Simulation summary

DFT (r2SCAN) predicts that S-doped GaAs (F-43m, 3.4×10²⁰ cm⁻³, 1.56% of As sites substituted) (periodic array of neutral dopants, at the undoped r2SCAN lattice, no spin-orbit coupling) (remark: not checked against measurements; the sampled k-points may miss some valleys) has a Fermi level referenced to the CBM in the charged, jellium-compensated undoped cell with as many conduction electrons of 0.623 eV.
TASK on r²SCAN geometries predicts that R3m-phase InGaZnO$_4$ doped on the Zn site at Al/(Al + Zn) = 25 at.% (3.1×10²¹ Al atoms/cm³) (crystal with Ga and Zn in separate layers, periodic array of neutral dopants, at the undoped r2SCAN lattice, no spin-orbit coupling) (remark: not checked against measurements) has a Fermi level referenced to the CBM in the charged, jellium-compensated undoped cell with as many conduction electrons of 1.933 eV.
DFT (r2SCAN) predicts that ZnO (P63mc) with Al on 6.25% of the Zn sites (2.6×10²¹ cm⁻³) (periodic array of neutral dopants, at the undoped r2SCAN lattice, no spin-orbit coupling) (remark: not checked against measurements) has an electron Fermi energy referenced to the conduction band edge of 1.734 eV.
TASK on r²SCAN geometries predicts that As-doped 4H-SiC (P6₃mc, 1.0×10²¹ cm⁻³, 2.08% of Si sites substituted) (periodic array of neutral dopants, site beside 4 C (quasi-cubic), at the undoped r2SCAN lattice, site symmetry 3m, no spin-orbit coupling) (remark: not checked against measurements; another form is close in energy, and other methods may prefer it) has an electron Fermi energy referenced to the conduction band edge of 0.355 eV.
DFT (r2SCAN) predicts that Zn-site-doped ZnO (P63mc, [Y]/([Y]+[Zn]) = 2.78%, N_Y = 1.2×10²¹ cm⁻³) (periodic array of neutral dopants, at the undoped r2SCAN lattice, no spin-orbit coupling) (remark: not checked against measurements) has an electron Fermi energy referenced to the conduction band edge of 1.194 eV.
LAK on r²SCAN geometries gives SnO2 (P42/mnm) with Sb on 4.17% of the Sn sites (1.1×10²¹ cm⁻³) (periodic array of neutral dopants, at the undoped r2SCAN lattice, no spin-orbit coupling) (remark: not checked against measurements) an E$_F$ − E$_C$ (rigid-band approximation, undoped host at the same electron concentration) of 1.250 eV and a Fermi-level density of states N(E$_F$) for the same number of electrons in rigid host bands of 1.8e+21 per eV per cm³.
DFT (r2SCAN) predicts that SnO$_2$ (space group P42/mnm) with 2.08% of the Sn atoms replaced by W (5.7×10²⁰ cm⁻³) (periodic array of neutral dopants, at the undoped r2SCAN lattice, no spin-orbit coupling) (remark: not checked against measurements) has an electron Fermi energy referenced to the conduction band edge of 0.867 eV.
HSE06 on r²SCAN geometries gives R3m-phase InGaZnO$_4$ doped on the In site at Sn/(Sn + In) = 25 at.% (3.1×10²¹ Sn atoms/cm³) (crystal with Ga and Zn in separate layers, periodic array of neutral dopants, at the undoped r2SCAN lattice, no spin-orbit coupling) (remark: not checked against measurements) a Fermi level referenced to the CBM in the charged, jellium-compensated undoped cell with as many conduction electrons of 2.116 eV.
DFT (r2SCAN) gives W-substituted beta-Ga$_2$O$_3$ (C2/m, Ga-site fraction 2.5%, dopant concentration 9.5×10²⁰ cm⁻³) (periodic array of neutral dopants, site beside 6 O, at the undoped r2SCAN lattice, no spin-orbit coupling) (remark: not checked against measurements; dopant states pin the Fermi level, so the carrier count is an estimate) an electron Fermi energy referenced to the conduction band edge of 0.405 eV.
LAK on r²SCAN geometries gives P6_3mc GaN with a substitutional Si_Ga concentration of 6.1×10²⁰ cm⁻³ (1.39% of Ga sites) (periodic array of neutral dopants, at the undoped r2SCAN lattice, no spin-orbit coupling) (remark: not checked against measurements) an E$_F$ − E$_C$ (rigid-band approximation, undoped host at the same electron concentration) of 0.929 eV and a Fermi-level density of states N(E$_F$) for the same number of electrons in rigid host bands of 1.3e+21 per eV per cm³.
DFT (r2SCAN) gives 4H-SiC (space group P6₃mc) with 1.56% of the C atoms replaced by Sb (7.6×10²⁰ cm⁻³) (periodic array of neutral dopants, site beside 4 Si (hexagonal), at the undoped r2SCAN lattice, site symmetry 3m, no spin-orbit coupling) (remark: not checked against measurements; another form is close in energy, and other methods may prefer it; the Fermi level is uncertain) an electron Fermi energy referenced to the conduction band edge of 0.301 eV.
DFT (r2SCAN) predicts that As-doped Si (Fd-3m, 3.12 at.% substitutional As, 1.5×10²¹ cm⁻³) (periodic array of neutral dopants, at the undoped r2SCAN lattice, no spin-orbit coupling) (remark: not checked against measurements) has an E$_F$ − E$_C$ (rigid-band approximation, undoped host at the same electron concentration) of 0.349 eV and a Fermi-level density of states N(E$_F$) for the same number of electrons in rigid host bands of 7.8e+21 per eV per cm³.